First-principles data

α-diniobium carbide (space group Pnma, No. 62), (100) surface plane, 21.7 Å thin film / optB88-vdW / DOS within ~0.2 eV of E_F 0.547 states/eV per atom
NbCd3 (space group Pm-3m, No. 221) / RPBE / DOS within ~0.2 eV of E_F 0.419 states/eV per atom / mean Fermi velocity ⟨v_F⟩ 4.815 10⁵ m/s
Fe (iron), (111)-oriented film, with a thickness of about 8 Å / DFT-PBE (remark: doubtful) / DOS within ~0.2 eV of E_F 2.330 states/eV per atom
Cu3Sn (space group P63/mmc, No. 194), (0001) surface plane, 4.3 Å thin film / DFT-PBE / DOS within ~0.2 eV of E_F 0.487 states/eV per atom
CoAgAl (space group P3m1) / DFT-PBEsol / DOS within ~0.2 eV of E_F 0.797 states/eV per atom / mean Fermi velocity ⟨v_F⟩ 2.954 10⁵ m/s / spin polarization near E_F -50.60 % / largest single-site spin moment (m_max) 1.145 Bohr magnetons
Hf2Zr2C3N (space group R-3m) / DFT (LDA) / DOS within ~0.2 eV of E_F 0.151 states/eV per atom
WGe2 (tungsten digermanide) (space group I4/mmm, No. 139), (001) surface plane, 4.1 Å thin film / DFT-PBE / DOS within ~0.2 eV of E_F 1.197 states/eV per atom
RuNiGe2 (space group P21, No. 4) / optB86b-vdW (remark: doubtful) / DOS within ~0.2 eV of E_F 0.194 states/eV per atom
HfMoCN (space group P3m1, No. 156), (11-20) surface plane, 9.0 Å thin film / DFT-PBE / DOS within ~0.2 eV of E_F 0.581 states/eV per atom
LaIn3 (space group Pm-3m) / vdW-DF-C09 / DOS within ~0.2 eV of E_F 0.550 states/eV per atom
Fe4Co (space group C2/m, No. 12), (001) surface plane, 10.3 Å thin film / DFT-r2SCAN (remark: doubtful) / DOS within ~0.2 eV of E_F 2.007 states/eV per atom
gray antimony (Sb), (0001) surface plane, 14.7 Å thin film / DFT-PBEsol / DOS within ~0.2 eV of E_F 0.124 states/eV per atom
AuAg, (11-20)-oriented film, ca. 7 Å thick, outermost silver exchanged for copper / DFT-PBE (remark: doubtful) / DOS within ~0.2 eV of E_F 0.379 states/eV per atom
WMo2Si6, (001)-oriented film, film thickness ca. 10 Å, Miller indices {100} in the underlying tetragonal lattice, Nb substitution at the outermost Mo positions / DFT-PBEsol / DOS within ~0.2 eV of E_F 0.448 states/eV per atom
LuNi4P2 (space group P42/mnm, No. 136), (001) surface plane, 7.1 Å thin film / DFT-PBE / DOS within ~0.2 eV of E_F 0.867 states/eV per atom
BaIn4, (100)-oriented film, ca. 7 Å thick, outermost indium exchanged for magnesium / DFT-PBE (remark: doubtful) / DOS within ~0.2 eV of E_F 0.770 states/eV per atom
W3GeSi5 (space group Fmm2, No. 42) / DFT (LDA) (remark: doubtful) / DOS within ~0.2 eV of E_F 0.103 states/eV per atom
MoC (molybdenum monocarbide) (space group P63/mmc, No. 194), (10-10) surface plane, 10.0 Å thin film / PW91 / DOS within ~0.2 eV of E_F 0.406 states/eV per atom
ordered PdSi0.5Ge0.5 (space group Pmc21, No. 26), (010) surface plane, 6.2 Å thin film / BLYP / DOS within ~0.2 eV of E_F 0.438 states/eV per atom
CoAg2Cu (space group P4mm, No. 99) / DFT-PBEsol / DOS within ~0.2 eV of E_F 0.852 states/eV per atom / mean Fermi velocity ⟨v_F⟩ 2.936 10⁵ m/s / spin polarization near E_F -70.88 % / largest single-site spin moment (m_max) 1.727 Bohr magnetons
TaMo4, (0001) film, about 14 Å thick ({111} on the underlying cubic axes), with W for the outermost Mo / DFT-PBE / DOS within ~0.2 eV of E_F 0.694 states/eV per atom
Ta2NbCN2 (space group Amm2, No. 38), (010) surface plane, 9.2 Å thin film / DFT-PBE / DOS within ~0.2 eV of E_F 0.492 states/eV per atom
PtSn4 (space group Ccce, No. 68), (001) surface plane, 6.4 Å thin film / DFT-PBEsol (remark: doubtful) / DOS within ~0.2 eV of E_F 0.493 states/eV per atom
Ti (titanium) (space group Fm-3m, No. 225), (001) surface plane, 10.1 Å thin film / DFT-PBEsol / DOS within ~0.2 eV of E_F 1.930 states/eV per atom
WAl12 (space group Im-3, No. 204), (001) surface plane, 3.8 Å thin film / DFT-PBE (remark: doubtful) / DOS within ~0.2 eV of E_F 0.653 states/eV per atom
TiAl4 (space group Immm), (001) surface, 21.1 Å film / DFT (LDA) / DOS within ~0.2 eV of E_F 0.778 states/eV per atom
rock-salt hafnium nitride / PBE+rVV10L / DOS within ~0.2 eV of E_F 0.313 states/eV per atom / mean Fermi velocity ⟨v_F⟩ 10.62 10⁵ m/s
Al2Ru (space group Fm-3m, No. 225), (110) surface plane, 6.1 Å thin film / DFT (LDA) / DOS within ~0.2 eV of E_F 0.447 states/eV per atom
AuCuSn2 (space group Imm2, No. 44) / DFT-PBEsol / DOS within ~0.2 eV of E_F 0.311 states/eV per atom
epsilon-tantalum nitride (space group P-62m, No. 189) / revPBE / DOS within ~0.2 eV of E_F 0.097 states/eV per atom
GaAl5 (space group C2/m, No. 12) / DFT-PBE / DOS within ~0.2 eV of E_F 0.405 states/eV per atom
Ta2C, (10-10) film, about 8 Å thick / DFT-PBE / DOS within ~0.2 eV of E_F 0.806 states/eV per atom